1. Co solute atom at the Σ3 (112) symmetric tilt grain boundary about [1-10] in fcc Rh, Rh substitutional site, 0.5 Å off the boundary plane, 1 solute/0.71 nm²: r2SCAN (remark: this method missed its lab check) E_seg vs. substitutional solute in bulk Rh (E_seg < 0: segregation favored) 0.02 eV
2. amorphous InGaZnO_x (In/Ga/Zn molar ratio 3/1/1), O atom (bonded to 2 In, 1 Ga and 1 Zn at 1.94 to 2.21 Å), undefected host, quenched structure no. 5: r2SCAN (remark: such values missed their lab check; a learned potential made the glass; the sign means little, as η is near 1) ¹⁷O C_Q 1.69 MHz, η_Q 0.97
3. hafnium zirconate (No. 7), Al-N pair (Al(Zr)–N(O)), polar orthorhombic phase, Hf and Zr in alternate (001) planes, charge -1, spin 1/2, on the O site with 1 Hf and 2 Zr at a mean 2.11 Å, about C1 symmetry, nucleus: Al with 5 O at 1.92 to 2.06 Å and 1 N at 1.97 Å, part of the defect, 1.97 Å from the atom with the most spin: HSE06 (remark: the isotropic part lacks core polarization) a_iso(²⁷Al) -36.6 MHz, axial part b of the aluminum-27 hyperfine interaction (A∥ = A_iso + 2b) 0.87 MHz
4. reaction Ir(C2H4)2(acac)* → Ir(CH3C(O)CC(CH3)O)(C2H4)2* + H* on Ir(211) precovered with 1.6 acac per nm², 1.82 nm² cell, acac: acetylacetonate: harmonic transition-state theory on RPBE//rev-vdW-DF2 (remark: the layer has a lower arrangement that the search missed; the layer rearranges into a higher form than its reference, and a lower one may exist; the search may have missed a lower arrangement of the layer; may be too fast, as any rise to the separated fragments isn't counted) log10(s_r) at 300 °C, with s_r the reactive sticking coefficient without blocking by the layer -19.9
5. tetragonal (P42/nmc) Hf0.5Zr0.5O2 with Se on 6.25% of the anion sites, stress-free, one quasi-random Hf16Zr16O60Se4 cell: r2SCAN+rVV10 (remark: the tetragonal cell is distorted, and is tetragonal only on average) mass density ρ 8.097 g/cc, effective polar phonon wavenumber 209 cm^-1
6. wurtzite aluminium nitride (No. 186), Sc-H pair (Sc(Al)–H(i)), charge -1, atom: N with 3 Al at 1.83 to 1.88 Å and 1 Sc at 2.07 Å, 2.1 Å from the defect: r2SCAN ΔSCF (remark: such values missed their lab check) N 1s core-level shift (CLS) referenced to the ideal bulk crystal -1.22 eV, initial-state component of the nitrogen 1s XPS chemical shift, referenced to the defect-free host -1.08 eV, core-hole screening component of the nitrogen 1s XPS chemical shift vs. the defect-free crystal -0.14 eV
7. elementary step SiH3N(C(CH3)(NCH(CH3)2))(CH(CH3)2)* → SiH2N(C(CH3)(NCH(CH3)2))(CH(CH3)2)* + H* over Co(0001): r2SCAN+rVV10//rev-vdW-DF2 (remark: the same calculation in rev-vdW-DF2 missed its lab check; the path may rise further; it probably has a faster way to split; only an estimate, as no saddle converged; further bonds break past the saddle) E_TS − E(gas-phase reactant) -0.62 eV
8. ZrO2:(Sc,Cl) in the polar Pca2₁ phase, 6.25% cation-site Sc and 3.12% anion-site Cl, mechanically free, single SQS configuration Zr30Sc2O62Cl2, uniform polarization flip, spacer layers turn polar and polar layers turn into spacers: HSE06 on r2SCAN+rVV10 geometries calculated bandgap energy (at the transition state) 5.54 eV
9. previously adsorbate-free (111) face of Cu2O loaded with 4.8 HCl per square nanometer, removal of one surface atom as H2O(g), A = 1.24 nm² per surface cell: HSE06//r2SCAN+rVV10 (remark: not checked against measurements; a rebuilt layer, which a real surface needn't reach; an upper bound) energy required for removal at the least strongly held site found, any ligands being taken from the surface 0.58 eV
10. interstitial O in non-crystalline In-Ga oxide of metal ratio In:Ga = 1:1, site whose relaxed q = 0 state is a peroxy group, bonds in Å: first O to Ga 1.91 and In 2.38, second O to In 2.12 and 2.13: HSE06 (remark: a learned potential made the glass; not checked against measurements, and a related check on crystals missed; one site in one model) trap level E_t − E_v (0/-2) 1.85 eV
11. tungstenite (tungsten disulphide) (No. 194), Au on the W site (Au(W)): r2SCAN+rVV10 gold Bader net charge at a total defect charge of +1 0.22 e
12. α-phase Ga2O3 (space group R-3c) with 3.12% of the Ga atoms replaced by Mo (1.3×10²¹ cm⁻³), periodically repeated neutral dopants, lattice constants fixed at the undoped r2SCAN values, no SOC: LAK on r2SCAN geometries (remark: not checked against measurements) calculated average energy of the spin-majority Mo d gap state, referenced to the valence-band maximum 2.71 eV, calculated onset of the majority-spin Mo d-derived gap states above the VBM 2.66 eV, calculated upper edge of the majority-spin Mo d in-gap level relative to the VBM 2.80 eV, filling of the majority-spin molybdenum d level in the gap 100 %, Mo site-projected fraction of the majority-channel Mo d-like gap level 79 %
13. Zn substituting for Si near the a-SiO2/a-InGaZnO4 interface, at a depth of 1.0 Å in amorphous SiO2 from interface 1, 4-fold coordinated by O: HSE06 (remark: one site in one model; this method missed its lab check) Fermi contact coupling of 17O at the atom carrying the most spin, charge state +2 -42.9 MHz
14. alpha-gallium(III) nitride, Mg-vacancy pair (Mg(Ga)–Vac(Ga)), spin-polarized, total moment 2 μB at charge state -2 and 1 μB at charge state -3: HSE06 (remark: the pair isn't bound at some charges; such values missed their lab check) full width at half maximum of the emission band at 0 K for hole capture at charge -3 0.36 eV
15. monoclinic ZrO2 (P21/c), Pt on Zr's site, net spin 0 μB at charge -2 and 1 μB at charge -3: r2SCAN (remark: one charge is never the lowest (negative U); one charge would lose its carrier to a band; the host also self-traps holes; from an extrapolated curve; such barriers missed their lab check, and real ones can be far lower) Marcus barrier for hole capture in charge state -3 1.76 eV
16. trigonal Al3Ni2 (No. 164), Co on the Ni site (Co(Ni)), Δμ_i ≤ 0 and vacancy E_f ≥ 0 as the only bounds on the rich limits, no limits from other compounds: RPBE on r2SCAN geometries (remark: not checked against measurements) heat of solution of bulk cobalt at the Ni-rich limit 0.36 eV, heat of solution of bulk cobalt at the Al-rich limit -1.12 eV
17. clean AlSb(110) surface, reaction Si2H6(g) → SiH3* + SiH3* (dissociative adsorption; SiH3 goes to the Sb atom and SiH3 to the Al atom) at two bonded surface atoms (bare Al and bare Sb), lateral cell area of 1.61 nm²: transition-state theory on ωB97M-V//r2SCAN+rVV10 (remark: r2SCAN+rVV10 missed its lab check on barriers) log10(rate/s⁻¹) per free site from the gas at 1 Torr, 400 °C -5.3, log10(rate/s⁻¹) per free site from the gas at 1 Torr, 550 °C -4.0, log10(rate/s⁻¹) per free site from the gas at 1 Torr, 700 °C -3.0, log10 k_ads→TS (k in s⁻¹) at 400 °C 0.5, log10 k_ads→TS (k in s⁻¹) at 550 °C 2.7, log10 k_ads→TS (k in s⁻¹) at 700 °C 4.2
18. cubic Al3InP4 (No. 215), W on the Al site (W(Al)), atomically ordered alloy: DD-RSH-CAM shortest W–P separation, defect charge +2 2.34 angstrom, Δr(W) from the lattice site, q = +2 0.02 angstrom, shortest W–P separation, defect charge +1 2.38 angstrom, Δr(W) from the lattice site, q = +1 0.01 angstrom, shortest W–P separation, defect charge 0 2.41 angstrom, Δr(W) from the lattice site, q = 0 0.01 angstrom
19. free-standing α-PbO2-type (Pbcn) GeO2(110) slab with 2 cation layers, bare slab, Miller indices for a 4.3 × 5.3 × 4.8 Å cell: r2SCAN+rVV10 (remark: the same calculation in HSE06 missed its lab check; the k-mesh can miss a band edge) ionisation energy I from bulk E_v (mean of top and bottom faces) 8.32 eV
20. tetragonal N5Ta4 (No. 87), La(i) diffusion: PBEsol on r2SCAN geometries (remark: not checked against measurements; a lower path may be missing) migration energy along [001] 5.37 eV, upper bound on the 3D migration barrier 5.37 eV, transition-state solution energy of La, highest saddle, vs. elemental bulk La 7.89 eV
21. amorphous InGaZnO_x (In/Ga/Zn molar ratio 10/1/1), Zn atom (bonded to 4 O and 1 H; to 5 O without the defect; 1.87 Å from the defect) at an O vacancy with one H 3.6 Å away (charge -1; as H on metal; the missing O was bonded to 3 In and 1 Zn; the metals nearest to the vacant site are In at 1.7 Å, In at 2.0 Å, In at 2.3 Å, In at 3.5 Å and In at 3.9 Å): HSE06 on r2SCAN geometries (remark: such values missed their lab check; a learned potential made the glass; it may ionize in a larger cell; metals trap two of the electrons, and in HSE06 such forms are almost never as stable as charge +1) ⁶⁷Zn C_Q 12.5 MHz
22. Ru(chd)(CO)3 adsorbed on Ru(10-15) precovered with 5.9 NH per nm², 1.69 nm² cell, chd: 1,3-cyclohexadiene: optB88-vdW//rev-vdW-DF2 (remark: the same calculation in rev-vdW-DF2 missed its lab check on clean surfaces; the layer rearranges into a higher form than its reference, and a lower one may exist; an adsorbed state may be short-lived; it may split as it lands; the search may have missed a lower arrangement of the layer; it binds differently on the clean surface) ΔΔE_ads vs. clean surface (positive = weaker binding) 1.53 eV
23. Zn in place of one N atom in the top plane of the TiN(100) surface, Zn relaxes off the site: r2SCAN+rVV10 on rescaled rev-vdW-DF2 geometries (remark: the same calculation in rev-vdW-DF2 missed its lab check on pure metals; run without spin, though it may be magnetic) ΔE_sub for Zn replacing N, bulk Zn and gas-phase NH3 − 3/2 H2 references 2.95 eV, energy change on moving the impurity to this site from an equivalent site 4.3 Å below the surface -3.78 eV
24. outward diffusive transport of H at the mixed Si–Ti termination of TiSi(210), axes b < c < a, 1.0 H atoms/nm², from its most stable site 2.15 to 4.3 Å deep to that up to 2.15 Å deep: r2SCAN+rVV10 on rescaled rev-vdW-DF2 geometries (remark: not checked against measurements) energy barrier for the entire pathway, neglecting zero-point vibrational energy 0.67 eV